Simulation summary

| Formula | Symmetry | Functional | Remark | Energy of mixing from AlP and AlSb in the F-43m structure [meV/atom] |
|---|---|---|---|---|
| Al3 P2 Sb1 | No. 9 | HSE03 | doubtful: it includes the strain energy of another functional's geometry | 40.89 |